First-principles data

- Ga2GeTe in No. 122: PBEsol formation energy from the elements -0.16 eV atom⁻¹